DFT results

Nb2Mo2Se5Te3 [P3m1] / N12-SX / maximum atom-resolved spin moment 0.323 μB
MnGa [Cmcm], applied [100]–[010] shear of +3.6% / HSE06 / N(E) within ~0.2 eV of EF 0.433 states/eV per atom / near-EF spin polarization -46.50 % / maximum atom-resolved spin moment 4.063 μB / strain energy 1.045 meV per atom / τ 0.650 GPa